harmonic transition-state theory on RPBE//rev-vdW-DF2 gives the reaction RuCp2* → Ru(cyclo[CCHCHCHCH])(Cp)* + H* on Ru(10-15) precovered with 8.9 O per nm² (1.69 nm² cell) (remark: the layer rearranges into a higher form than its reference, and a lower one may exist; an adsorbate's ring lies on the surface, and has nearly left its metal; the layer has a lower arrangement that the search missed; the search may have missed a lower arrangement of the layer; may be too fast, as any rise to the separated fragments isn't counted; the reactant is unbound in this method, so this means little) a log10 of the forward rate constant in s⁻¹ (200 °C) of 5.7, a log10 of the forward rate constant in s⁻¹ (300 °C) of 7.2 and a log10 of the forward rate constant in s⁻¹ (400 °C) of 8.3.

harmonic transition-state theory on r²SCAN+rVV10//rev-vdW-DF2 predicts that CH₃CHC(a) → CH₂CHC(a) + H(a) on the Rh(100) facet (remark: the same calculation in rev-vdW-DF2 missed its lab check on barriers) has a log10 of the forward rate constant in s⁻¹ (200 °C) of 8.7, a log10 of the forward rate constant in s⁻¹ (300 °C) of 9.4, a log10 of the forward rate constant in s⁻¹ (400 °C) of 9.9 and a log10 of the backward rate constant in s⁻¹ (300 °C, per site at unit coverages) of 7.1.

harmonic transition-state theory on r²SCAN+rVV10//rev-vdW-DF2 predicts that the elementary step NH₃* → NH₂* + H* on Cl-covered Mo(321) with 7.2 preadsorbed Cl atoms per nm² (slab area 1.11 × 10⁻¹⁴ cm² per cell) (remark: the same calculation in rev-vdW-DF2 missed its lab check on clean surfaces' barriers) has a log10 of the forward rate constant in s⁻¹ (200 °C) of 3.4, a log10 of the forward rate constant in s⁻¹ (300 °C) of 5.0, a log10 of the forward rate constant in s⁻¹ (400 °C) of 6.1 and a log10 of the backward rate constant in s⁻¹ (300 °C, per site at unit coverages) of -2.6.

harmonic transition-state theory on r²SCAN+rVV10//rev-vdW-DF2 gives the reaction Co(tmeda)Cl2* → Co(CH3N(CH2)CH2CH2N(CH3)CH3)Cl2* + H* on Si-terminated CoSi2(111) precovered with 8.1 Cl per nm² (1.49 nm² cell, tmeda: tetramethylethylenediamine) (remark: the same calculation in rev-vdW-DF2 missed its lab check on clean surfaces' barriers; the surface itself rearranges; the barrier may be far too high, as the path may not begin at the reactant's lowest pose; may be too fast, as any rise to the separated fragments isn't counted) a log10 of the forward rate constant in s⁻¹ (200 °C) of -17.4, a log10 of the forward rate constant in s⁻¹ (300 °C) of -12.4 and a log10 of the forward rate constant in s⁻¹ (400 °C) of -8.8.

harmonic transition-state theory on rev-vdW-DF2 gives the elementary step *SiBr₂Cl → *SiBrCl + *Br on the Si/Ti-terminated (131) facet of TiSi₂ (C54 structure, a < b < c) (remark: this method missed its lab check on barriers; the saddle is mainly another motion than the bond's breaking; further bonds break past the saddle) a log10 of the forward rate constant in s⁻¹ (200 °C) of 6.8, a log10 of the forward rate constant in s⁻¹ (300 °C) of 7.8, a log10 of the forward rate constant in s⁻¹ (400 °C) of 8.4 and a log10 of the backward rate constant in s⁻¹ (300 °C, per site at unit coverages) of -2.2.

harmonic transition-state theory on rev-vdW-DF2 predicts that CH₃O(a) → CH₃(a) + O(a) on the Ir(100) facet (remark: this method missed its lab check on barriers) has a log10 of the forward rate constant in s⁻¹ (200 °C) of -3.6, a log10 of the forward rate constant in s⁻¹ (300 °C) of -0.6, a log10 of the forward rate constant in s⁻¹ (400 °C) of 1.5 and a log10 of the backward rate constant in s⁻¹ (300 °C, per site at unit coverages) of -3.1.

harmonic transition-state theory on RPBE//rev-vdW-DF2 predicts that Ni(tmeda)Cl₂* + Al(C₂H₅)₃* → Ni(tmeda)Cl* + Al(C₂H₅)₃Cl* on the Al-terminated NiAl(100) surface (tmeda: tetramethylethylenediamine) (remark: the barrier may be far too high, as the path may not begin at the reactant's lowest pose) has a log10 of the forward rate constant in s⁻¹ (200 °C, per site at unit coverages) of 5.7, a log10 of the forward rate constant in s⁻¹ (300 °C, per site at unit coverages) of 7.0, a log10 of the forward rate constant in s⁻¹ (400 °C, per site at unit coverages) of 7.9 and a log10 of the backward rate constant in s⁻¹ (300 °C, per site at unit coverages) of 2.9.

harmonic transition-state theory on optB88-vdW//rev-vdW-DF2 gives the reaction Hf(N(CH3)2)CpN* + H* → HfCpN* + HN(CH3)2* on Hf/N-terminated HfN(100) (remark: the same calculation in rev-vdW-DF2 missed its lab check on barriers; the saddle is only one stage's, and another may be higher; DFT didn't follow the whole path) a log10 of the forward rate constant in s⁻¹ (200 °C, per site at unit coverages) of -11.4, a log10 of the forward rate constant in s⁻¹ (300 °C, per site at unit coverages) of -7.0, a log10 of the forward rate constant in s⁻¹ (400 °C, per site at unit coverages) of -3.8 and a log10 of the backward rate constant in s⁻¹ (300 °C, per site at unit coverages) of 6.8.

harmonic transition-state theory on rev-vdW-DF2 gives H₂* → 2 H* on aluminum-terminated RuAl(100) precovered with 5.6 iodine atoms per square nanometre (slab area 1.07 × 10⁻¹⁴ cm² per cell) (remark: this method missed its lab check on clean surfaces' barriers; a stray imaginary mode, so a lower structure may lie near) a log10 of the forward rate constant in s⁻¹ (200 °C) of 0.3, a log10 of the forward rate constant in s⁻¹ (300 °C) of 1.9 and a log10 of the forward rate constant in s⁻¹ (400 °C) of 3.0.

harmonic transition-state theory on r²SCAN+rVV10//rev-vdW-DF2 gives the reaction AlH(CH3)2Cl* → Al(CH3)2Cl* + H* on Al/Cu-terminated θ-CuAl2(101) (remark: the same calculation in rev-vdW-DF2 missed its lab check on barriers; a bond is so stretched that an adsorbate may be little more than its pieces; no saddle was found on the path) a log10 of the forward rate constant in s⁻¹ (200 °C) of 9.7, a log10 of the forward rate constant in s⁻¹ (300 °C) of 10.3 and a log10 of the forward rate constant in s⁻¹ (400 °C) of 10.8.

harmonic transition-state theory on rev-vdW-DF2 gives the bond-breaking step SiH₂CH₃* → CH₃* + SiH₂* on the Mo/Si-terminated (110) slab of tetragonal MoSi₂ (remark: this method missed its lab check on barriers) a log10 of the forward rate constant in s⁻¹ (200 °C) of 1.4, a log10 of the forward rate constant in s⁻¹ (300 °C) of 3.4, a log10 of the forward rate constant in s⁻¹ (400 °C) of 4.8 and a log10 of the backward rate constant in s⁻¹ (300 °C, per site at unit coverages) of 5.5.

harmonic transition-state theory on optB88-vdW//rev-vdW-DF2 gives the HF(a) → F(a) + H(a) dissociation step on the Pt(111) facet (remark: the same calculation in rev-vdW-DF2 missed its lab check on barriers) a log10 of the forward rate constant in s⁻¹ (200 °C) of 3.4, a log10 of the forward rate constant in s⁻¹ (300 °C) of 4.6, a log10 of the forward rate constant in s⁻¹ (400 °C) of 5.4, a log10 of the backward rate constant in s⁻¹ (300 °C, per site at unit coverages) of 10.5 and a log10 of the reaction probability per collision from the gas (300 °C) of -6.8.

harmonic transition-state theory on optB88-vdW//rev-vdW-DF2 predicts that the reaction Al(N(CH3)2)(iPr-amd)* → Al(N(CH3)2)* + iPr-amd* on Al/Cu-terminated η2-CuAl(001) (axes b < c < a) (iPr-amd: N,N'-diisopropylacetamidinate) (remark: the same calculation in rev-vdW-DF2 missed its lab check on barriers; the barrier may be too low, as DFT didn't follow the whole path; DFT didn't follow the whole path) has a log10 of the forward rate constant in s⁻¹ (200 °C) of 2.7, a log10 of the forward rate constant in s⁻¹ (300 °C) of 4.3, a log10 of the forward rate constant in s⁻¹ (400 °C) of 5.5 and a log10 of the backward rate constant in s⁻¹ (300 °C, per site at unit coverages) of 2.5.

harmonic transition-state theory on RPBE//rev-vdW-DF2 gives CH* → C* + H* on the Al-terminated (101̄1) surface of Ni₂Al₃ a log10 of the forward rate constant in s⁻¹ (200 °C) of -7.1, a log10 of the forward rate constant in s⁻¹ (300 °C) of -3.5, a log10 of the forward rate constant in s⁻¹ (400 °C) of -1.0 and a log10 of the backward rate constant in s⁻¹ (300 °C, per site at unit coverages) of 0.9.

harmonic transition-state theory on RPBE//rev-vdW-DF2 predicts that the reaction CoCp(CO)2* → Co(cyclo[CCHCHCHCH])(CO)2* + H* on Co/Si-terminated CoSi(100) precovered with 20.5 Co per nm² (slab area 1.56 × 10⁻¹⁴ cm² per cell) (remark: may include the slab's own magnetism; a pose with a barely broken bond is lower; an adsorbate's ring lies on the surface, and has nearly left its metal; an adsorbed state may be short-lived; it may split as it lands; may be too fast, as any rise to the separated fragments isn't counted) has a log10 of the forward rate constant in s⁻¹ (200 °C) of 3.4, a log10 of the forward rate constant in s⁻¹ (300 °C) of 4.9 and a log10 of the forward rate constant in s⁻¹ (400 °C) of 6.0.

harmonic transition-state theory on RPBE//rev-vdW-DF2 predicts that the reaction ScCp2Cl* → ScCp2* + Cl* on Al/Sc-terminated Al3Sc(111) precovered with 2.5 (Cp) per nm² (slab area 2.03 × 10⁻¹⁴ cm² per cell) (remark: an adsorbed state may be short-lived; the surface itself rearranges; may be too fast, as any rise to the separated fragments isn't counted) has a log10 of the forward rate constant in s⁻¹ (200 °C) of -1.6, a log10 of the forward rate constant in s⁻¹ (300 °C) of 0.8 and a log10 of the forward rate constant in s⁻¹ (400 °C) of 2.4.